First-principles data

Compound & Space group & System & Functional & Remark & Result \\
\hline
the gas-phase dissociative electron attachment e⁻ + SnCl2Br → SnClBr + Cl⁻ & - & - & ωB97M-V//ωB97X-D3(BJ) & not checked against measurements & thermodynamic threshold energy at 0 K -1.68 eV \\
gas-phase reaction NbH(NMe2)4 → Nb(NMe2)3 + HNMe2 & - & - & PBE0-D3(BJ) & not checked against measurements; the saddle lies below the separated products; the products need a change of spin & enthalpy of activation at 298 K (one step) 146.0 kJ/mol; molar entropy of activation for one step at 298 K and 1 bar -2 J/(mol K) \\
ordered Hf$_{0.5}$Zr$_{0.5}$O$_2$ & P2$_1$, #4 & boron at the hafnium position, alloy with an ordered atomic arrangement & r2SCAN & - & Q$_{Bader}$(B), q = +3 2.42 e; Q$_{Bader}$(B), q = +2 2.42 e; Q$_{Bader}$(B), q = +1 2.42 e; Q$_{Bader}$(B), q = -1 2.41 e \\
gas-phase reaction SiHCl$_3$ + HN(CH$_3$)$_2$ → SiHCl$_2$N(CH$_3$)$_2$ + HCl & - & - & transition-state theory with Eckart tunneling on PW6B95-D3(BJ)//ωB97X-D3(BJ) & the same calculation in ωB97M-V missed its lab check on rates & log10 rate constant (cm3 molecule-1 s-1, 100 °C, high-P limit) -18.2; log10 rate constant (cm3 molecule-1 s-1, 200 °C, high-P limit) -17.4; log10 rate constant (cm3 molecule-1 s-1, 300 °C, high-P limit) -17.0; log10 rate constant (cm3 molecule-1 s-1, 400 °C, high-P limit) -16.6 \\